{"compound": "BiGeNaTe3", "space_group": "P3m1", "method": "HSE06 hybrid DFT", "unit cell dimension a [Å]": 4.358, "lattice constant c [Å]": 11.26, "D_calc [g/cm3]": 6.162, "mean NN distance [Å]": 3.069, "minimum distance between any two atoms [Å]": 2.902}
{"compound": "InPd4Sr", "space_group": "F-43m", "system": "neutral antisite Pd on the In sublattice, supercell size: 24 atoms, reference: pure elements", "method": "r2SCAN+rVV10", "E_form [eV]": 1.4}
{"compound": "beta-uranium sesquinitride(0001) surface", "system": "5.7 Å slab", "method": "PBEsol+SOC", "maximum site-projected spin moment [μ_B]": 1.297, "magnitude of the largest atomic orbital magnetic moment [μ_B]": 1.428}
{"compound": "K3ReC4N4O2", "space_group": "P-1", "system": "neutral N-on-C antisite (site 1 of 2), 28-atom cell", "method": "HSE06 hybrid DFT", "calculated maximum gap around the Fermi energy [eV]": 2.071, "calculated energy of the lowest unoccupied state relative to the highest occupied state [eV]": 1.748, "total magnetization of the cell [μ_B]": 1}
{"compound": "InScTe3", "space_group": "Cmc21", "method": "r2SCAN+rVV10", "average electron effective mass [mₑ]": 0.48}
{"compound": "MgO6Sn4Zn", "space_group": "Cm", "system": "isolated sheet, 2-layer", "method": "HSE06+D3", "calculated minimum direct band gap [eV]": 2.206}
{"compound": "MnSe4SiTl2(100) surface", "space_group": "I-42m", "system": "11.9 Å slab", "method": "HSE06 hybrid DFT", "remark": "not the ground state", "net magnetic moment μ [μ_B/atom]": 0.6}
{"compound": "Ga5IrSc3(10-10) surface", "space_group": "P-62m", "system": "22.8 Å slab", "method": "optB88-vdW", "work function φ [eV]": 3.7}